Calculated properties

Within DD-r²SCANH, δ-AlO2H (space group Pmn21) is found to have a smallest vertical gap relative to the band gap E_g, both from DD-r2SCANH of 0.00 eV.
Within G0W0 with spin-orbit coupling, Zn2OS (space group I-42d) is found to have a computed bandgap energy of 2.85 eV. In the lab, ZnO0.5S0.5 (alloy) shows a band gap of 2.6 eV (films by pulsed laser deposition and ALD).
CaP2 (calcium phosphide) (space group I4122) was studied in r2SCAN, where its net spin moment equals 0.00 μB/atom.
the Mg-Ag-In compound Mg6AgIn3 (space group P21/m) was studied in r²SCAN+rVV10, where its width of the energy window where the principal components of Re ε differ in sign equals 0.00 eV, its CIELAB chroma C*_ab equals 1, its L* equals 94, its a* equals 0.00, its b* equals 0.0 and its lowest of the three principal plasma energies equals 5.62 eV.